DFT results

GeSi₂ (Imma), under 6 GPa pressure by DFT-r2SCAN (remark: doubtful) -> effective mass of electrons 0.32 mₑ
In₅PS₄Cl₂ (Amm2) by LAK -> heat of formation -0.73 eV atom⁻¹
CdZn₅S₃Se₃ (Cm) by DFT (LDA) -> d_min(Se–first shell) 2.381 angstrom, longest Se–X distance (X = first-shell neighbor) 2.557 angstrom
kesterite-type CZTS, biaxial ε∥ = +1.6%, (001) plane by DFT-PBEsol -> unit cell dimension a 5.469 angstrom, c-axis lattice parameter 10.54 angstrom, mass density 4.628 g/cm^3, mean NN distance 2.316 angstrom, d_min(Cu–first shell) 2.290 angstrom, longest Cu–X distance (X = first-shell neighbor) 2.292 angstrom [expt.: unstrained Cu2ZnSnS4 (kesterite, I-4): a = 5.424, c = 10.861 Å, density = 4.6 g/cm³ (X-ray density from cell and atomic weights, approximate)]
Cd₃S₂Se (P2/m), biaxial ε∥ = -1.6%, (001) plane by PBE+SOC -> DOS near EF (about ±0.4 eV) 0.085 states/eV per atom
vacancy-ordered double perovskite cesium tellurium iodide, [110]–[001] shear strain: +1.2% by DFT-PBEsol (remark: without LO-TO splitting) -> highest phonon wavenumber at q = 0 (without LO–TO splitting) 163 cm⁻¹
Mg3Hg3Zn2Se8 (Cmm2) by PET-OMat-S (machine-learned potential) -> bulk modulus 46 GPa
Sn₅Ge₇ (C2), (010) in-plane biaxial strain of +3%, no out-of-plane cell relaxation by MACE-MPA-0 (machine-learned potential) -> energy difference ΔE with respect to the unstrained lattice 11.80 meV/atom, ⟨σ∥⟩ (tension positive) 2.307 GPa
Al₂PAs (R3m) by DFT-r2SCAN -> effective mass of electrons 0.32 mₑ
VMoN₂ (P6̄m2), biaxial ε∥ = +1%, (0001) plane by DFT-PBE -> cell volume per atom 9.5 Å³ per atom
Ba₂FeNbO₆ (barium iron niobate) (P4/mmm), [100]–[001] shear strain: +2.4% by DFT-PBE -> net magnetic moment μ 0.42 μB/atom
SiC (silicon carbide) (P6̄m2) by SCAN (remark: doubtful: it includes the strain energy of another functional's geometry) -> energy relative to the R3m phase 1439 meV/atom
ScB₇N₈ (Cm) by r²SCAN+rVV10 (remark: doubtful) -> effective mass of electrons 3.34 mₑ
TiP-type hafnium phosphide by MACE-MPA-0 (machine-learned potential) -> cell volume per atom 17.9 Å³ per atom
W2CrO9 (Cmmm) by DFT-PBEsol -> DOS near EF (about ±0.4 eV) 0.249 states/eV per atom
Co₂Pt₃Si₁₀ (I4/mmm) by r²SCAN+rVV10 -> cell volume per atom 14.4 Å³ per atom